Calculated properties

Formula & Space group & Case & Method & Remark & Result \\
\hline
free-standing (100) slab of polar orthorhombic (Pca21) Hf$_{0.5}$Zr$_{0.5}$O$_{2}$ with 6 cation layers & - & polarization along c, Hf and Zr in alternating planes, 1×2 cell, clean surfaces, 2 Sm substituting for Hf and 1 O vacancy per 51 Å² cell, dopants in the central layers & r2SCAN on r2SCAN+rVV10 geometries & not checked against measurements; the doped film is only metastable; includes a rearrangement of a face; its sign can depend on which middle layer the dopants took & Δ(ΔE$_{vac}$) on doping (higher minus lower vacuum-level face of the undoped film) -0.46 eV \\
Ni$_{2}$Al$_{3}$ & P$\bar{3}$m1 & Hf solute, Δμ$_{i}$ ≤ 0 and vacancy E$_{f}$ ≥ 0 as the only bounds on the rich limits, no limits from other compounds & r2SCAN & this method missed its lab check; this route is in doubt & equilibrium activation energy for diffusion by the Al vacancy mechanism, relative to its most stable site (Ni-rich limit) 2.74 eV; activation energy for Al-vacancy-mediated diffusion at equilibrium under Al-rich conditions, referenced to the most stable site 3.81 eV \\
a-InGaZnO (In:Ga:Zn = 3:2:1) & - & Ga atom (bonded to 5 O; to 6 O without the defect; 3.54 Å from the defect) at interstitial H (charge -1; as H on metal; nearest metals Zn at 1.8 Å, In at 1.8 Å, In at 2.7 Å, Zn at 3.3 Å and Zn at 3.3 Å) & r2SCAN & not checked against measurements; a learned potential made the glass; usually not the lowest form at this charge; without the cell's charged background, about 0.2 eV higher per unit of positive charge; with the core hole its sign may differ & initial-state ΔBE(Ga 1s) vs. the Ga mean in the defect-free film -0.01 eV; Ga 1s binding energy shift in the initial-state approximation, relative to the same atom without the defect 0.20 eV \\
a-HfO$_{2}$ slab with a surface OH concentration of 6.7 per nm² & - & reaction O-AlCl2* + H2O → O-AlCl(OH)* + HCl (co-reactant's ligand exchange; following O-H* + AlCl3 → O-AlCl2* + HCl; the grafted Al is bonded to one O and one OH of the surface), 1.19 nm² surface cell & r2SCAN+rVV10 & one patch of a glass that a learned potential made & E$_{HOMO}$ (slab, vs. vacuum, before reaction) -6.61 eV; slab LUMO energy relative to vacuum before the reaction step -2.35 eV; highest occupied level of the slab relative to the vacuum level after the reaction and removal of any gaseous product -6.16 eV; vacuum-aligned lowest empty level of the slab after reaction and purge of any gaseous product -1.90 eV \\
α-cristobalite SiO$_{2}$ (101) with silanol number α$_{OH}$ = 4.9 nm⁻² (single silanols) & - & Sc atom (in C10H10O3Sc; bonded to 6 C, and to 2 O of the surface) of the adsorbed product of the step O-Sc(C5H5)2* + O3 → O-Sc(C5H5)(C5H5O3)* (earlier: ScCp3 binds at O-H and loses Cp as CpH), θ = 0.61 nm⁻² & HSE06 ΔSCF on r2SCAN+rVV10 geometries & its lab check passed, but had no case like this; its calibration, in a metal, may not carry over; the product may have lower forms; less sure for a transition metal in a compound & Sc 2p3/2 core ionization energy (relative to the vacuum level of the surface with no adsorbate, calibrated using one experimental peak) 405.85 eV \\
Co(acac)2 adsorbed on Co/Si-terminated CoSi(100) precovered with 5.1 CH3 per nm² & - & 1.56 nm² cell, acac: acetylacetonate & rev-vdW-DF2 & this method missed its lab check on clean surfaces & adsorption energy E$_{ads}$ (negative = bound) -0.71 eV \\
Si(100)-2×1 surface saturated with H–Si–Si–OH dimers, all oriented the same way within a row & - & Ni atom (in C10H10Ni; bonded to 8 C) of reacted NiCp2 (inserted into a surface Si-Si bond), θ = 0.85 nm⁻² & r2SCAN+rVV10 & the surface is metastable, as it has a lower form; other products may be lower & minimum Ni–C bond length 1.89 Å; longest Ni–C bond 2.15 Å; height relative to the topmost heavy atom of the surface before adsorption 2.7 Å \\
O-modified Al(110) (1.1 O nm⁻² added to the bare surface) & - & recoil ejection of Al from the surface, θ = 0° kick along the outward normal to Al, anchored by 6 Al-Al and 1 Al-O bonds, 0.43 Å below the highest atom, 0.90 nm² cell, 0 K & PBEsol on r2SCAN geometries & the same calculation in r2SCAN missed its lab check on differences between elements' cohesive energies & rigid dissociation energy for loss of neutral Al (no atoms relaxed) 4.81 eV \\
amorphous Si$_{2}$N$_{2}$O terminated with 1.7 NH$_{2}$, 3.4 OH and 3.4 NH per nm² & - & surface N atom (bonded to 2 H, and to C of the adsorbate; 0.4 Å above the adsorbate-free surface's top heavy atom) beside reacted CO (turned into CH2NO (with NH2 from the slab, on Si)), θ = 0.85 nm⁻² & r2SCAN ΔSCF on r2SCAN+rVV10 geometries & its lab check passed, but had no case like this; one small patch, and a learned potential made the glass; the surface is metastable, as it has a lower form; other products may be lower & N 1s core ionization energy (relative to the vacuum level of the surface with no adsorbate, calibrated using one experimental peak) 404.88 eV; N 1s chemical shift referenced to the substrate's own N 1s line 2.68 eV; N 1s XPS shift due to initial-state effects, measured from the substrate's own peak 1.68 eV; core-hole screening contribution to the N 1s BE shift relative to the substrate signal 1.00 eV \\
pristine Ti(0001) & - & ordered monolayer of the thiol C12H26S (R-SH → RS* + ½ H2, R = dodecyl), 4.49 molecules/nm², 1 per cell & r2SCAN+rVV10 on rev-vdW-DF2 geometries & not checked against measurements; r2SCAN+rVV10's magnetism here may be an artefact; without spin, though the layer may be magnetic & reaction energy per molecule relative to the uncoated surface and gas-phase molecules (negative = favorable) -3.94 eV \\
TiB$_{2}$ (titanium diboride) & P6/mmm & cleavage along the (10$\bar{1}$1) plane, AlB$_{2}$ prototype, cleavage between planes spaced 1.36 Å, both surfaces ending in B & r2SCAN & - & traction at a rigid opening displacement of 0.15 Å 32.7 GPa; traction at a rigid opening displacement of 0.3 Å 49.4 GPa; traction at a rigid opening displacement of 0.45 Å 55.7 GPa; traction at a rigid opening displacement of 0.52 Å 56.3 GPa; traction at a rigid opening displacement of 0.6 Å 55.6 GPa; traction at a rigid opening displacement of 0.8 Å 50.0 GPa \\
Rh(111)/bcc Ta(110) CSL heterointerface containing Co & - & area per solute 0.75 nm², surface cell ratio 6:5, relative rotation 19.5°, residual Ta strain -0.4% / -2.4% & r2SCAN & not checked against measurements; an idealized interface, with no sites tried inside the Ta & segregation energy at the most stable site, relative to a substitutional site in bulk Rh (negative = favorable segregation) -0.04 eV \\
polar Pca2₁ phase of ZrO$_{2}$ doped with N on 3.12% of anion sites and compensated by vacancies on 1.56% of O sites & - & (111) thin film, ε$_{biaxial}$ = 0%, Zr$_{32}$O$_{61}$N$_{2}$ supercell, coherent switching via Pbcm with oxygen passing through the cation layers & r2SCAN+rVV10 & this method missed its lab check; real films switch at far lower fields & forward-switching intrinsic E$_{c}$, from the steepest gradient of the energy–polarization path 15.3 MV/cm; intrinsic switching field from the maximum slope of the energy path, backward 14.4 MV/cm \\
gaseous Cu3(C5HF6N2)3 (C5HF6N2 has SMILES FC(F)(F)c1cc(C(F)(F)F)[n-]n1) & - & from the crystal with space group P$\bar{1}$, Z = 2 per primitive cell & rev-vdW-DF2 & - & lowest normal-mode frequency (harmonic) 9 1/cm \\
SiMe2(NMe2)2 adsorbed on θ-TaN(0001), with a full layer of NH in the places of the next N & - & molecular adsorption, coverage 1.12 nm⁻² & r2SCAN+rVV10 & an idealized termination & smallest interatomic distance between non-bonded adsorbate H and surface H atoms 2.04 Å; largest Δd(Si-N) on adsorption 0.026 Å; largest Δd(C-N) on adsorption 0.010 Å \\
aqueous Ge(OH)F$_{2}$-SiH$_{3}$ + F⁻ reaction (Ge–Si cleavage, SiGe cluster model) & - & extra explicit waters: 3, etchant: 1 M, mechanism: associative & DLPNO-CCSD(T)/CBS//B3LYP-D4 plus ωB97M-V/SMD solvation & this method missed its lab check; no saddle was found, so a constrained structure stands in for it & free energy of the Ge–F bond-forming transition state TS1 relative to the isolated reactants at 25 °C 25.9 kJ mol⁻¹ \\
gamma-indium monoselenide & R3m & interstitial chromium atom (Cr$_\text{i}$) & r2SCAN+rVV10 & - & nearest-neighbor Cr-Se distance (charge state +2) 2.66 Å; nearest-neighbor Cr-Se distance (charge state +1) 2.71 Å \\
cubic yttria & - & pair made of a hafnium dopant on an yttrium site and an yttrium monovacancy (Hf$_\text{Y}$–V$_\text{Y}$), q = -1, S = 1/2, 6-fold and 6-fold coordinated Y sites with mean O–Y distances of 2.28 and 2.28 Å, approximate C1 symmetry & r2SCAN on HSE06 geometries & this charge is never the stable one & integrated spin density summed over all Hf sites 0.00 electrons; integrated spin density summed over all O sites 1.03 electrons; integrated spin density summed over all Y sites -0.03 electrons \\
amorphous In-Ga-Zn oxide (In:Ga:Zn = 3:1:1) & - & Zn atom (bonded to 4 O; to 5 O without the defect; 2.53 Å from the defect) at an O vacancy with one H 3.4 Å away (charge -1; as H on metal; the missing O was bonded to 2 In, 1 Ga and 1 Zn; the metals nearest to the vacant site are In at 1.9 Å, In at 1.9 Å, In at 2.5 Å, Zn at 2.5 Å and Ga at 3.3 Å) & LAK on r2SCAN geometries & such values missed their lab check; a learned potential made the glass; metals trap two of the electrons, and in HSE06 such forms are almost never as stable as charge +1 & nuclear quadrupole coupling constant C_Q of ⁶⁷Zn 34.6 MHz \\
CdTe (F-43m) at a substitutional Al doping level of 2.3×10²⁰ cm⁻³ (Cd-site dopant fraction x = 1.56%) & - & periodic doping, neutral charge state, lattice vectors held at pristine r2SCAN+rVV10 values, SOC off & TASK on r2SCAN geometries & not checked against measurements & rigid-band E$_{F}$ − E$_{CBM}$ of the pure host at equal electron concentration 0.662 eV; g(E$_{F}$) of the undoped host in the rigid-band model at equal electron concentration 7.6e+20 per eV per cm³ \\
Cu (copper) & Fm$\bar{3}$m & periodically ordered alloy containing 1 Y_Cu per 16 Cu lattice sites, Cu$_{15}$Y (charge state 0, space group Im-3m) & PBEsol & - & mean lattice parameter ⟨a⟩ (host-cell basis) 3.665 Å \\
uncovered (110) surface of SnO$_{2}$ with the rutile structure & - & ordered monolayer of the amine C18H39N (R-NH2 → RNH2*, R = octadecyl) & optB88-vdW on rev-vdW-DF2 geometries & this kind of calculation missed its lab check; sensitive to the slab's thickness; at one density or more, not every molecule is bonded to the surface & molecular areal density of lowest energy per molecule (candidates 2.33, 3.11 and 4.66) 2.33 molecules/nm² \\
wurtzite BeO & P63mc & B on Be's site, net spin 1 μB at charge -2 and 0 μB at charge -3, in a metastable form at charge -3 & r2SCAN & it has rearranged away from the named sites; one charge is never the lowest (negative U); such energies were too low in their lab check & vertical absorption energy for exciting an electron from the defect at charge -3 to the conduction band 3.00 eV; vertical luminescence energy for valence-band hole capture, initial defect charge -3 5.56 eV \\
(01$\bar{1}$2)-oriented InF$_{3}$ surface & - & ligand transfer F* + SiCl4 → Cl* + SiFCl3, which hands Cl to a top In atom (originally bonded to 6 F; already with 1 Cl in place of as many F), surface unit cell of 1.17 nm² & RPBE//r2SCAN+rVV10 & r2SCAN+rVV10 missed its lab check on barriers; a lower path may exist; other bonds change too & transition-state energy relative to the adsorbed products 1.14 eV \\